## monoclinic Sn₈Sb₄Te₃ in C2/m, monoclinic
r2SCAN+rVV10 results
DOS at EF: 0.46 per eV per atom